Task: estimate the r2SCAN+rVV10 result for an O atom (in C2H8HfInO3; bonded to Hf and In; accepting an H bond from O) of the adsorbed product of the step Hf-O-H* + InMe3 → Hf-O-InMe2* + CH4 (earlier: HfCl4 binds at O-H and loses Cl as HCl, then H2O replaces the grafted group's Cl with OH, releasing HCl (three times)) on OH-terminated α-cristobalite SiO2(101) bearing 4.9 single Si–OH groups per square nanometer (coverage 0.61 per nm²) (remark: the product may have lower forms).
Answer: O-Hf bond distance 1.94 Å, O-In bond distance 2.14 Å, H···acceptor distance of the hydrogen bond accepted from O 1.65 Å and z − z(top heavy atom of the adsorbate-free surface) 1.3 Å

Q: What does r2SCAN+rVV10 give for a surface O atom (bonded to Hf, and to Hf of the adsorbate; level with the adsorbate-free surface's top heavy atom) beside the adsorbed product of the step O-HfCl3* + H2O → O-HfCl2(OH)* + HCl (earlier: HfCl4 binds at O-H and loses Cl as HCl) on amorphous HfO2 with 6.7 OH groups/nm² (coverage 0.84 per nm²) (remark: one small patch, and a learned potential made the glass; the product may have lower forms)?
A: The O-Hf bond distance is 2.04 Å and the substrate–adsorbate bond distance d(O–Hf) is 1.87 Å.